PH₃ adsorbed on a freestanding MoS₂ monolayer with one S vacancy per 16 top-layer S sites, coverage 0.72 per nm², intact
functional: r2SCAN+rVV10
min. nonbonded d(H···S), H in adsorbate, S in surface: 3.19 angstrom
largest change in P-H bond length on adsorption: 0.001 angstrom